PBE run on CaMnAsBr in Pmm2 (remark: not the ground state) finished: near-Fermi-level density of states (DOS, window half-width ≈ 0.2 eV) = 0.231 states/eV per atom, average Fermi velocity = 2.858 10⁵ m/s, DOS spin polarization near E_F = -29.57 %, maximum spin magnetic moment on a single atom = 4.259 μ_B